Relaxed structures from a DFT study of a CuInP2S6-type monolayer of CuBiP2Se6

They can include metastable forms, forms that only their symmetry keeps from distorting, and reference structures, such as a clean host or a free molecule. Many lattices were held, and may come from another functional.

A free-standing sheet (1 Bi, 1 Cu, 2 P and 6 Se atoms), relaxed in r2SCAN+rVV10 with the lattice free:
10
Lattice="5.6556 -3.2652 0 5.6556 3.2652 0 0 0 18" pbc="T T F"
Se 5.445 -1.165 7.27
Se 1.924 -0.868 7.27
Se 3.942 2.033 7.27
P 0 0 7.869
Cu 3.77 0 9
Bi 7.541 0 9
P 0 0 10.131
Se 3.942 -2.033 10.73
Se 1.924 0.868 10.73
Se 5.445 1.165 10.73

A free-standing sheet (2 Bi, 2 Cu, 4 P and 12 Se atoms), relaxed in r2SCAN+rVV10:
20
Lattice="5.6792 -3.2789 0 11.3584 6.5578 0 0 0 18" pbc="T T F"
Se 9.704 5.54 6.829
Se 5.944 -1.171 6.896
Se 1.968 -1.081 6.953
Se 11.06 1.941 7.323
P 0.112 0.008 7.537
Se 4.005 1.96 7.622
Se 7.755 2.523 7.766
Cu 4.048 -0.417 8.173
P 5.705 3.259 8.204
Bi 13.245 3.211 8.752
Bi 7.516 -0.039 9.247
Cu 8.973 3.296 9.827
P 17.007 3.291 9.796
Se 3.987 -1.858 10.234
Se 11.054 4.449 10.378
P 11.309 0.101 10.463
Se 1.83 0.712 10.677
Se 9.438 1.163 11.047
Se 13.052 1.284 11.104
Se 5.625 1.338 11.171

A free-standing sheet (1 Bi, 1 Cu, 2 P and 6 Se atoms), relaxed in r2SCAN with the lattice free:
10
Lattice="5.7134 -3.2986 0 5.7134 3.2986 0 0 0 18" pbc="T T F"
Se 5.46 -1.22 7.246
Se 1.927 -0.82 7.246
Se 4.04 2.04 7.246
P 0 0 7.845
Bi 7.618 0 8.747
P 0 0 10.116
Cu 3.809 0 10.37
Se 7.498 -2.19 10.835
Se 9.574 0.991 10.835
Se 5.781 1.199 10.835

A free-standing sheet (1 Bi, 1 Cu, 2 P and 6 Se atoms), relaxed in r2SCAN:
10
Lattice="5.7134 -3.2986 0 5.7134 3.2986 0 0 0 18" pbc="T T F"
Se 5.509 -1.192 7.281
Se 1.926 -0.876 7.281
Se 3.992 2.068 7.281
P 0 0 7.871
Cu 3.809 0 9
Bi 7.618 0 9
P 0 0 10.129
Se 3.992 -2.068 10.719
Se 1.926 0.876 10.719
Se 5.509 1.192 10.719

A free-standing sheet (1 Bi, 1 Cu, 2 P and 6 Se atoms), relaxed in r2SCAN:
10
Lattice="5.7134 -3.2986 0 5.7134 3.2986 0 0 0 18" pbc="T T F"
Se 5.459 -1.219 7.212
Se 1.925 -0.819 7.208
Se 4.039 2.041 7.209
P 0 0 7.809
Bi 7.618 0 8.713
P 0 0 10.08
Cu 3.81 -0.002 10.325
Se 7.5 -2.192 10.797
Se 9.576 0.992 10.799
Se 5.78 1.199 10.799

A free-standing sheet (1 Bi, 1 Cu, 2 P and 6 Se atoms), relaxed in r2SCAN with the lattice free:
10
Lattice="5.6853 -3.2824 0 5.6853 3.2824 0 0 0 18" pbc="T T F"
Se 5.479 -1.18 7.273
Se 1.923 -0.873 7.273
Se 3.968 2.053 7.273
P 0 0 7.869
Cu 3.79 0 9
Bi 7.58 0 9
P 0 0 10.131
Se 3.968 -2.053 10.727
Se 1.923 0.873 10.727
Se 5.479 1.18 10.727

A free-standing sheet (1 Bi, 1 Cu, 2 P and 6 Se atoms), relaxed in r2SCAN:
10
Lattice="5.7134 -3.2986 0 5.7134 3.2986 0 0 0 18" pbc="T T F"
Se 5.48 -1.295 7.145
Se 1.795 -0.95 7.208
Se 3.894 1.952 7.401
P 5.644 3.228 7.87
Cu 4.532 0 9
Bi 7.551 0 9
P 5.644 -3.228 10.13
Se 3.894 -1.952 10.599
Se 1.795 0.95 10.792
Se 5.48 1.295 10.855

A free-standing sheet (1 Bi, 1 Cu, 2 P and 6 Se atoms), relaxed in r2SCAN:
10
Lattice="5.7134 -3.2986 0 5.7134 3.2986 0 0 0 18" pbc="T T F"
Se 5.602 -1.236 7.228
Se 1.962 -0.929 7.238
Se 4.038 2.036 7.313
P 0.043 -0.013 7.87
Cu 3.37 0 9
Bi 7.621 0 9
P 0.043 0.013 10.13
Se 4.038 -2.036 10.687
Se 1.962 0.929 10.762
Se 5.602 1.236 10.772

A free-standing sheet (1 Bi, 1 Cu, 2 P and 6 Se atoms), relaxed in r2SCAN while held at one point of the path of reversal:
10
Lattice="5.7134 -3.2986 0 5.7134 3.2986 0 0 0 18" pbc="T T F"
Se 5.479 -1.295 7.16
Se 1.796 -0.949 7.225
Se 3.895 1.95 7.418
P 5.644 3.228 7.887
Cu 4.533 -0.003 9.015
Bi 7.552 -0.001 9.015
P 5.643 -3.227 10.146
Se 3.892 -1.951 10.614
Se 1.793 0.952 10.81
Se 5.48 1.295 10.871

A free-standing sheet (2 Bi, 2 Cu, 4 P and 12 Se atoms), relaxed in r2SCAN:
20
Lattice="5.7134 -3.2986 0 11.4268 6.5973 0 0 0 18" pbc="T T F"
Se 5.842 -1.197 7.036
Se 9.724 5.475 7.031
Se 13.271 5.505 6.97
Se 3.888 2.231 7.311
Se 11.145 2.075 7.369
Se 7.602 2.446 7.46
Cu 3.862 -0.088 7.627
P 11.453 6.573 7.717
P 11.415 0.024 8.015
Bi 13.379 3.248 8.856
Bi 7.551 0.016 9.144
P 0.027 0.002 9.985
P 11.393 0.01 10.283
Cu 9.42 3.301 10.373
Se 4.031 -2.089 10.54
Se 1.939 0.793 10.631
Se 11.415 4.483 10.689
Se 9.559 1.051 11.03
Se 13.182 1.162 10.964
Se 5.592 1.263 10.969

A free-standing sheet (2 Bi, 2 Cu, 4 P and 12 Se atoms), relaxed in r2SCAN:
20
Lattice="5.7134 -3.2986 0 11.4268 6.5973 0 0 0 18" pbc="T T F"
Se 5.461 -1.22 7.206
Se 1.926 -0.82 7.206
Se 4.04 2.041 7.206
Se 11.174 2.078 7.206
Se 7.64 2.478 7.206
Se 9.753 5.339 7.206
P 0 0 7.805
P 5.713 3.299 7.805
Bi 7.618 0 8.709
Bi 13.331 3.299 8.709
P 0 0 10.077
P 5.713 3.299 10.077
Cu 3.809 0 10.323
Cu 9.522 3.299 10.323
Se 7.499 -2.191 10.795
Se 9.575 0.993 10.795
Se 13.212 1.107 10.795
Se 5.78 1.199 10.795
Se 15.288 4.291 10.795
Se 11.493 4.497 10.795

A free-standing sheet (1 Bi, 1 Cu, 2 P and 6 Se atoms), relaxed in PBEsol with the lattice free:
10
Lattice="5.6197 -3.2445 0 5.6197 3.2445 0 0 0 18" pbc="T T F"
Se 5.377 -1.129 7.286
Se 1.954 -0.848 7.286
Se 3.909 1.976 7.286
P 0 0 7.867
Cu 3.746 0 9
Bi 7.493 0 9
P 0 0 10.133
Se 3.909 -1.976 10.714
Se 1.954 0.848 10.714
Se 5.377 1.129 10.714

A free-standing sheet (2 Bi, 2 Cu, 4 P and 12 Se atoms), relaxed in PBEsol:
20
Lattice="5.627 -3.2487 0 11.254 6.4975 0 0 0 18" pbc="T T F"
Se 5.929 -1.173 6.831
Se 9.609 5.44 6.835
Se 1.99 -1.134 6.933
Se 10.904 1.975 7.372
P 0.137 -0.021 7.515
Se 3.955 1.932 7.615
Se 7.741 2.554 7.823
Cu 4.052 -0.424 8.103
P 5.646 3.245 8.227
Bi 13.141 3.153 8.777
Bi 7.414 -0.038 9.223
P 5.615 -3.234 9.773
Cu 8.861 3.297 9.896
Se 3.968 -1.765 10.177
Se 10.95 4.391 10.385
P 11.168 0.108 10.485
Se 1.885 0.684 10.628
Se 9.277 1.156 11.067
Se 5.533 1.295 11.165
Se 12.9 1.299 11.169

A free-standing sheet (2 Bi, 2 Cu, 4 P and 12 Se atoms), relaxed in PBEsol:
20
Lattice="5.627 -3.2487 0 11.254 6.4975 0 0 0 18" pbc="T T F"
Se 5.249 -1.156 7.237
Se 2.002 -0.719 7.237
Se 4.003 1.875 7.237
Se 10.876 2.093 7.237
Se 7.629 2.53 7.237
Se 9.63 5.124 7.237
P 0 0 7.767
P 5.627 3.249 7.767
Bi 7.503 0 8.661
Bi 13.13 3.249 8.661
P 0 0 10.032
P 5.627 3.249 10.032
Cu 3.751 0 10.246
Cu 9.378 3.249 10.246
Se 7.399 -2.104 10.763
Se 9.377 0.962 10.763
Se 5.732 1.142 10.763
Se 13.026 1.144 10.763
Se 15.004 4.211 10.763
Se 11.359 4.391 10.763

A free-standing sheet (1 Bi, 1 Cu, 2 P and 6 Se atoms), relaxed in LDA with the lattice free:
10
Lattice="5.5701 -3.2159 0 5.5701 3.2159 0 0 0 18" pbc="T T F"
Se 5.314 -1.107 7.3
Se 1.955 -0.833 7.3
Se 3.871 1.939 7.3
P 0 0 7.87
Cu 3.713 0 9
Bi 7.427 0 9
P 0 0 10.13
Se 3.871 -1.939 10.7
Se 1.955 0.833 10.7
Se 5.314 1.107 10.7

A free-standing sheet (2 Bi, 2 Cu, 4 P and 12 Se atoms), relaxed in LDA:
20
Lattice="5.5734 -3.2178 0 11.1469 6.4356 0 0 0 18" pbc="T T F"
Se 5.877 -1.176 6.817
Se 1.994 -1.149 6.941
Se 9.524 5.338 6.868
Se 10.777 1.991 7.402
P 0.148 -0.04 7.518
Se 3.915 1.914 7.608
Se 7.691 2.563 7.851
Cu 4.022 -0.415 8.073
P 11.161 0.012 8.234
Bi 13.024 3.11 8.797
Bi 7.328 -0.037 9.203
P 5.577 -3.2 9.766
Cu 8.776 3.276 9.926
Se 3.948 -1.712 10.149
Se 10.847 4.348 10.392
P 11.039 0.108 10.482
Se 1.91 0.675 10.598
Se 9.155 1.152 11.058
Se 5.434 1.264 11.132
Se 12.764 1.284 11.183

A free-standing sheet (2 Bi, 2 Cu, 4 P and 12 Se atoms), relaxed in LDA:
20
Lattice="5.5734 -3.2178 0 11.1469 6.4356 0 0 0 18" pbc="T T F"
Se 5.167 -1.132 7.254
Se 2.01 -0.69 7.254
Se 3.971 1.823 7.254
Se 10.74 2.086 7.254
Se 7.583 2.527 7.254
Se 9.544 5.04 7.254
P 0 0 7.767
P 5.573 3.218 7.767
Bi 7.431 0 8.641
Bi 13.005 3.218 8.641
P 0 0 10.021
P 5.573 3.218 10.021
Cu 3.716 0 10.255
Cu 9.289 3.218 10.255
Se 7.335 -2.07 10.746
Se 9.272 0.951 10.746
Se 5.687 1.118 10.746
Se 12.908 1.148 10.746
Se 14.845 4.169 10.746
Se 11.261 4.336 10.746

A free-standing sheet (2 Bi, 2 Cu, 4 P and 12 Se atoms), loosely relaxed in r2SCAN+rVV10:
20
Lattice="11.3584 -6.5578 0 5.6792 3.2789 0 0 0 18" pbc="T T F"
Se 5.713 -1.118 7.014
Se 9.637 -1.027 7.037
Se 7.54 -4.289 7.085
Se 1.778 -0.688 7.234
Se 10.929 -4.412 7.513
Se 3.895 1.957 7.554
P 5.727 -3.227 7.681
P 16.943 -3.249 8.049
Bi 7.713 0.123 8.842
Cu 4.722 0.062 8.947
Cu 9.011 -4.024 9.054
Bi 13.137 -3.301 9.144
P 5.763 -3.144 9.943
P 11.354 -6.536 10.31
Se 7.778 -2.354 10.441
Se 4.096 -1.8 10.479
Se 11.132 -1.847 10.757
Se 5.697 1.2 10.908
Se 9.53 -5.476 10.978
Se 1.81 1.022 10.956

A free-standing sheet (2 Bi, 2 Cu, 4 P and 12 Se atoms), loosely relaxed in r2SCAN+rVV10:
20
Lattice="11.3584 -6.5578 0 5.6792 3.2789 0 0 0 18" pbc="T T F"
Se 5.707 -1.358 6.827
Se 13.132 -1.306 6.889
Se 9.52 -1.185 6.955
Se 1.921 -0.731 7.323
P 11.391 -0.121 7.534
Se 11.142 -4.47 7.618
Se 4.078 1.833 7.771
Cu 9.054 -3.333 8.17
P 0.06 -0.033 8.205
Bi 7.601 0.022 8.753
Bi 13.333 -3.225 9.245
P 5.793 -3.28 9.795
Cu 4.156 0.397 9.83
Se 7.846 -2.547 10.229
Se 4.094 -1.981 10.381
P 0.205 -0.022 10.465
Se 11.146 -1.963 10.675
Se 2.062 1.067 11.044
Se 6.042 1.157 11.111
Se 9.797 -5.556 11.172
